compound	space group	system	functional	remark	result
Pb4GeSeTe4(11-20) surface	R3m	6.6 Å film	DFT-PBE	-	valence band maximum below the vacuum level 4.55 eV
W3Nb	P4/mmm	neutral missing niobium atom, 32-atom cell, Nb-rich	PET-MAD-S 1.6 (machine-learned potential)	-	formation enthalpy 4.27 eV
rhombohedral diantimony triselenide	-	neutral interstitial copper atom, 35-atom cell, Sb-rich	PET-OMAD-S+D3(BJ) (machine-learned potential)	-	formation enthalpy 0.75 eV
hcp zinc metal(10-10) surface	-	9.0 Å film	LDA (VWN)	doubtful	D(E) averaged from about 0.4 eV below to about 0.4 eV above EF 0.307 states/eV per atom
PbTi3	P63/mmc	(0001) surface, 9.4 Å film	DFT (LDA)	-	work function 4.51 eV
zinc-blende Sn0.5Ge0.5(110) surface	-	11.0 Å film, hydrogen-capped	DFT-PBE	-	film thickness t between the outermost non-hydrogen atom centers 8.679 angstrom; closest contact distance among atoms other than hydrogen 2.661 angstrom
In4PAs3	Pm	-	MACE-MPA-0 (machine-learned potential)	-	G_VRH 23.88 GPa; E_Hill 62.73 GPa; Voigt-Reuss-Hill Poisson ratio ν_VRH 0.314; theoretical Vickers hardness (Hv, empirical model) 3.606 GPa; longitudinal acoustic velocity (polycrystalline average) 4.135 km s⁻¹; aggregate shear-wave velocity VS 2.155 km s⁻¹
ordered Hf0.5Zr0.5SeTe	P3m1	tantalum incorporated on the hafnium sublattice, 1 in 4	PBE+D3(BJ)	-	D(E) averaged from about 0.4 eV below to about 0.4 eV above EF 0.312 states/eV per atom
LiH2N	P42/ncm	-	PBE+D3(BJ)	-	lattice parameter a 3.564 angstrom; unit cell dimension c 8.769 angstrom
CdI2-type MgBr2	P-3m1	Se substituting for Br, under -0.5% of biaxial strain in the (0001) plane, 1 in 18	PBE+D3(BJ)	-	lattice parameter a 3.795 angstrom; unit cell dimension c 6.222 angstrom; average of the 3 shortest interatomic distances from the doping site 2.606 angstrom; change in cell volume per atom -0.973 %
PtLaGe(110) surface	I41md	6.1 Å film	WC	doubtful: it includes the strain energy of another functional's geometry	surface energy γ 1.14 J/m²
WHfO5	Pmma	neutral missing hafnium atom, 28-atom cell	vdW-DF2	-	calculated HOMO-LUMO energy gap ΔEHL 0.000 eV
Ge2PbC3	-	sheet, under +1.2% of biaxial strain in its plane	MS2	-	D(E) averaged from about 0.4 eV below to about 0.4 eV above EF 0.164 states/eV per atom
Mg2Zn3O5	C2/m	(100) surface, 13.6 Å film	DFT-PBE	-	valence band maximum below the vacuum level 5.17 eV
BiTlSeTe(11-20) surface	R3m	4.4 Å film	optB88-vdW	-	calculated E_gap 1.23 eV
bismuth oxyselenide	I4/mmm	neutral missing bismuth atom, 25-atom cell, from the pure elements	DFT-PBEsol	-	formation enthalpy 4.52 eV